Calculated properties

Sc5SnTe5 (space group C2/m, monoclinic) was studied in r²SCAN, where its shear modulus equals 36 GPa and its tensile modulus equals 88 GPa.
Within r²SCAN, Ga7Ru(BF4)8 (space group P1, triclinic) is found to have a shear modulus of 5 GPa and a tensile modulus of 14 GPa.
Within r²SCAN, CaThNb2O8 (space group C2, monoclinic) is found to have a shear modulus of 53 GPa and a tensile modulus of 139 GPa.
Within r2SCAN+rVV10, Cu2HgSiSeS3 (space group Pmn2_1, orthorhombic) is found to have a shear modulus of 28 GPa and a tensile modulus of 76 GPa.
Ca3ZrSi2O9 (space group P2_1/c, monoclinic) was studied in r²SCAN, where its shear modulus equals 58 GPa and its tensile modulus equals 148 GPa.
Within r²SCAN, Th2Zr3Si4 (space group P4_12_12, tetragonal) is found to have a shear modulus of 76 GPa and a tensile modulus of 189 GPa.
Within r²SCAN, KCrO2 (space group P63/mmc) is found to have a shear modulus of 78 GPa and a tensile modulus of 196 GPa.
MgPd2Ag (space group I4/mmm, tetragonal) was studied in GGA-PBEsol, where its shear modulus equals 44 GPa and its tensile modulus equals 119 GPa.